compound, space group, method, hole conductivity effective mass (directional harmonic mean) [m0]
Cs2PtF4Br2, I4/mmm, N12, 1.974